Simulation summary

r²SCAN with HSE06 band edges gives a Ta-on-Sr antisite defect in O9Sr4Ta2 in P63/m (Wyckoff site 2b, x = 0, y = 0, z = 0) (remark: From another starting structure this defect rearranged the whole cell, so a lower form exists, its energies are upper limits, and its levels may be wrong) a number of unpaired electrons in the +3 charge state of 0.00, a number of unpaired electrons in the +2 charge state of 1, a number of unpaired electrons in the +1 charge state of 2, a number of unpaired electrons in the 0 charge state of 3, a number of unpaired electrons in the -1 charge state of 0.00 and a number of unpaired electrons in the -3 charge state of 2.
r²SCAN+rVV10 with HSE06 band edges predicts that a Co substitutional on Ge in Ag2CdGeSe3Te in Cm (remark: further charges may be stable) has a number of unpaired electrons in the 0 charge state of 3 and a number of unpaired electrons in the -1 charge state of 4.